DFT results

CdP2 [I4122], carriers: holes, per-atom: 0.1 by DFT (r2SCAN) → r2SCAN Tc for p-type doping of 0.1 holes per atom 5.6 K, superconducting Tc from an anisotropic r2SCAN calculation at a hole concentration of 0.1 per atom 6.3 K, e-ph coupling parameter for 0.1 doped holes per atom using the r²SCAN functional 0.75, r2SCAN logarithmically averaged phonon energy ħω_log at a doping of 0.1 holes per atom 13.4 meV
LiS4SiSm3Te3 [P63], carriers: holes, per-atom: 0.1 by DFT (r2SCAN) → r2SCAN Tc for p-type doping of 0.1 holes per atom 1.9 K, superconducting Tc from an anisotropic r2SCAN calculation at a hole concentration of 0.1 per atom 1.8 K, e-ph coupling parameter for 0.1 doped holes per atom using the r²SCAN functional 0.55, r2SCAN logarithmically averaged phonon energy ħω_log at a doping of 0.1 holes per atom 10.4 meV
Sm3MgAlS7 [P63], carriers: holes, per-atom: 0.1 by DFT (r2SCAN) → r2SCAN Tc for p-type doping of 0.1 holes per atom 0.2 K, superconducting Tc from an anisotropic r2SCAN calculation at a hole concentration of 0.1 per atom 0.2 K, e-ph coupling parameter for 0.1 doped holes per atom using the r²SCAN functional 0.35, r2SCAN logarithmically averaged phonon energy ħω_log at a doping of 0.1 holes per atom 14.9 meV
AsBGa2S2 [P3m1], carriers: holes, per-atom: 0.1 by DFT (r2SCAN) → r2SCAN Tc for p-type doping of 0.1 holes per atom 0.0 K, superconducting Tc from an anisotropic r2SCAN calculation at a hole concentration of 0.1 per atom 0.0 K, e-ph coupling parameter for 0.1 doped holes per atom using the r²SCAN functional 0.19, r2SCAN logarithmically averaged phonon energy ħω_log at a doping of 0.1 holes per atom 30.6 meV
skutterudite IrP3 [Im-3], carriers: holes, per-atom: 0.1 by DFT (r2SCAN) → r2SCAN Tc for p-type doping of 0.1 holes per atom 0.0 K, superconducting Tc from an anisotropic r2SCAN calculation at a hole concentration of 0.1 per atom 0.1 K, e-ph coupling parameter for 0.1 doped holes per atom using the r²SCAN functional 0.29, r2SCAN logarithmically averaged phonon energy ħω_log at a doping of 0.1 holes per atom 27.4 meV
BeTe [F-43m], carriers: holes, per-atom: 0.1 by DFT (r2SCAN) → r2SCAN Tc for p-type doping of 0.1 holes per atom 0.7 K, superconducting Tc from an anisotropic r2SCAN calculation at a hole concentration of 0.1 per atom 0.6 K, e-ph coupling parameter for 0.1 doped holes per atom using the r²SCAN functional 0.40, r2SCAN logarithmically averaged phonon energy ħω_log at a doping of 0.1 holes per atom 21.6 meV
CdHfS4Zn [Imma], carriers: holes, per-atom: 0.1 by DFT (r2SCAN) → r2SCAN Tc for p-type doping of 0.1 holes per atom 0.5 K, superconducting Tc from an anisotropic r2SCAN calculation at a hole concentration of 0.1 per atom 0.7 K, e-ph coupling parameter for 0.1 doped holes per atom using the r²SCAN functional 0.40, r2SCAN logarithmically averaged phonon energy ħω_log at a doping of 0.1 holes per atom 12.1 meV
Ca4SnTe5 [C2/m], carriers: holes, per-atom: 0.1 by DFT (r2SCAN) → r2SCAN Tc for p-type doping of 0.1 holes per atom 7.5 K, superconducting Tc from an anisotropic r2SCAN calculation at a hole concentration of 0.1 per atom 7.7 K, e-ph coupling parameter for 0.1 doped holes per atom using the r²SCAN functional 1.20, r2SCAN logarithmically averaged phonon energy ħω_log at a doping of 0.1 holes per atom 6.9 meV
HSSc [P-6m2], carriers: holes, per-atom: 0.1 by DFT (r2SCAN) → r2SCAN Tc for p-type doping of 0.1 holes per atom 14.8 K, superconducting Tc from an anisotropic r2SCAN calculation at a hole concentration of 0.1 per atom 15.3 K, e-ph coupling parameter for 0.1 doped holes per atom using the r²SCAN functional 0.74, r2SCAN logarithmically averaged phonon energy ħω_log at a doping of 0.1 holes per atom 34.0 meV
CdP4Zn [Pc], carriers: holes, per-atom: 0.1 by DFT (r2SCAN) → r2SCAN Tc for p-type doping of 0.1 holes per atom 15.7 K, superconducting Tc from an anisotropic r2SCAN calculation at a hole concentration of 0.1 per atom 17.3 K, e-ph coupling parameter for 0.1 doped holes per atom using the r²SCAN functional 1.10, r2SCAN logarithmically averaged phonon energy ħω_log at a doping of 0.1 holes per atom 16.6 meV
MgTe [F-43m], carriers: holes, per-atom: 0.1 by DFT (r2SCAN) → r2SCAN Tc for p-type doping of 0.1 holes per atom 1.4 K, superconducting Tc from an anisotropic r2SCAN calculation at a hole concentration of 0.1 per atom 1.4 K, e-ph coupling parameter for 0.1 doped holes per atom using the r²SCAN functional 0.86, r2SCAN logarithmically averaged phonon energy ħω_log at a doping of 0.1 holes per atom 2.7 meV
2H-AsGa, carriers: holes, per-atom: 0.1 by DFT (r2SCAN) → r2SCAN Tc for p-type doping of 0.1 holes per atom 0.0 K, superconducting Tc from an anisotropic r2SCAN calculation at a hole concentration of 0.1 per atom 0.0 K, e-ph coupling parameter for 0.1 doped holes per atom using the r²SCAN functional 0.29, r2SCAN logarithmically averaged phonon energy ħω_log at a doping of 0.1 holes per atom 16.1 meV
CdHfN2 [R-3m], carriers: holes, per-atom: 0.1 by DFT (r2SCAN) → r2SCAN Tc for p-type doping of 0.1 holes per atom 0.0 K, superconducting Tc from an anisotropic r2SCAN calculation at a hole concentration of 0.1 per atom 0.1 K, e-ph coupling parameter for 0.1 doped holes per atom using the r²SCAN functional 0.29, r2SCAN logarithmically averaged phonon energy ħω_log at a doping of 0.1 holes per atom 25.7 meV
AsPSi2 [R3m], carriers: holes, per-atom: 0.1 by DFT (r2SCAN) → r2SCAN Tc for p-type doping of 0.1 holes per atom 0.5 K, superconducting Tc from an anisotropic r2SCAN calculation at a hole concentration of 0.1 per atom 2.4 K, e-ph coupling parameter for 0.1 doped holes per atom using the r²SCAN functional 0.39, r2SCAN logarithmically averaged phonon energy ħω_log at a doping of 0.1 holes per atom 17.6 meV
HLaSe [P-6m2], carriers: holes, per-atom: 0.1 by DFT (r2SCAN) → r2SCAN Tc for p-type doping of 0.1 holes per atom 10.0 K, superconducting Tc from an anisotropic r2SCAN calculation at a hole concentration of 0.1 per atom 11.8 K, e-ph coupling parameter for 0.1 doped holes per atom using the r²SCAN functional 0.93, r2SCAN logarithmically averaged phonon energy ħω_log at a doping of 0.1 holes per atom 15.4 meV
Hg2KMo2NbSe3Te3 [P31m], carriers: holes, per-atom: 0.1 by DFT (r2SCAN) → r2SCAN Tc for p-type doping of 0.1 holes per atom 9.5 K, superconducting Tc from an anisotropic r2SCAN calculation at a hole concentration of 0.1 per atom 9.9 K, e-ph coupling parameter for 0.1 doped holes per atom using the r²SCAN functional 1.04, r2SCAN logarithmically averaged phonon energy ħω_log at a doping of 0.1 holes per atom 11.0 meV
ReSeTe [F-43m], carriers: holes, per-atom: 0.1 by DFT (r2SCAN) → r2SCAN Tc for p-type doping of 0.1 holes per atom 0.3 K, superconducting Tc from an anisotropic r2SCAN calculation at a hole concentration of 0.1 per atom 0.3 K, e-ph coupling parameter for 0.1 doped holes per atom using the r²SCAN functional 0.37, r2SCAN logarithmically averaged phonon energy ħω_log at a doping of 0.1 holes per atom 10.9 meV
Be2Mg3P2S2 [P-3m1], carriers: holes, per-atom: 0.1 by DFT (r2SCAN) → r2SCAN Tc for p-type doping of 0.1 holes per atom 9.5 K, superconducting Tc from an anisotropic r2SCAN calculation at a hole concentration of 0.1 per atom 10.4 K, e-ph coupling parameter for 0.1 doped holes per atom using the r²SCAN functional 0.72, r2SCAN logarithmically averaged phonon energy ħω_log at a doping of 0.1 holes per atom 24.0 meV
cubic AsB [F-43m], carriers: holes, per-atom: 0.1 by DFT (r2SCAN) → r2SCAN Tc for p-type doping of 0.1 holes per atom 0.9 K, superconducting Tc from an anisotropic r2SCAN calculation at a hole concentration of 0.1 per atom 0.9 K, e-ph coupling parameter for 0.1 doped holes per atom using the r²SCAN functional 0.36, r2SCAN logarithmically averaged phonon energy ħω_log at a doping of 0.1 holes per atom 48.3 meV
CsHg2Mo2NbSe4Te2 [Cm], carriers: holes, per-atom: 0.1 by DFT (r2SCAN) → r2SCAN Tc for p-type doping of 0.1 holes per atom 8.4 K, superconducting Tc from an anisotropic r2SCAN calculation at a hole concentration of 0.1 per atom 8.8 K, e-ph coupling parameter for 0.1 doped holes per atom using the r²SCAN functional 0.91, r2SCAN logarithmically averaged phonon energy ħω_log at a doping of 0.1 holes per atom 12.4 meV